DFT results

* GaInCu2S4 in I-4, no. 82: r²SCAN volume 19.9 Å³/atom